Simulation summary

HfZrIrW3 (space group No. 160) by MACE-MPA-0 (machine-learned potential) → compression modulus 244 GPa
YRh2GaSi (space group P4/nmm) by PET-OMat-S (machine-learned potential) → compression modulus 139 GPa
NbW2Mo8 (space group No. 12) by PET-OMat-S (machine-learned potential) → compression modulus 250 GPa
Ga2S2Se (space group No. 109) by r2SCAN → compression modulus 32 GPa
ordered Hf0.75Zr0.25Se1.25Te0.75 (space group No. 8) by PET-MAD-S 1.6+D3(BJ) (machine-learned potential) → compression modulus 30 GPa
AlInN2 (space group Cmmm) by PBEsol → compression modulus 155 GPa
Ni5Cu4 (space group No. 139) by MACE-MPA-0 (machine-learned potential) → compression modulus 162 GPa
TaMoAs4 (space group P2/m) by PBEsol → compression modulus 150 GPa
FrRbK2Br3Cl (space group No. 6) by PBEsol → compression modulus 15 GPa
SrCaYAgSe4 (space group No. 10) by r2SCAN → compression modulus 56 GPa
Li4Sr4Bi3Sb (space group No. 107) by HSE12 → compression modulus 33 GPa
Ca2PbI6 (space group No. 162) by LDA → compression modulus 19 GPa
AgNb3O8 (space group No. 8) by HISS → compression modulus 137 GPa
Rh2Co3Ru (space group No. 2) by r2SCAN (remark: doubtful) → compression modulus 229 GPa
BeZnMg6S8 (space group Amm2) by PET-OMat-S+D3(BJ) (machine-learned potential) → compression modulus 65 GPa
Fe2Pd6CuAg (space group No. 8) by PET-OMat-S (machine-learned potential) → compression modulus 141 GPa